atomic H adsorbed on Co/Si-terminated CoSi(100) precovered with 6.8 CH3 per nm², 1.17 nm² cell by rev-vdW-DF2 → shortest H–Co bond length between adsorbate and surface 1.61 angstrom